Computed values

IrPd3 (No. 221) | DFT-PBEsol | mixing energy relative to Pd and Ir in the Fm-3m structure: 129.7 meV atom⁻¹ | ν (Hill average): 0.327 | aggregate compressional wave velocity VP: 5.066 km s⁻¹ | S-wave velocity of the polycrystalline material: 2.567 km s⁻¹ | Debye temperature (elastic): 352.6 K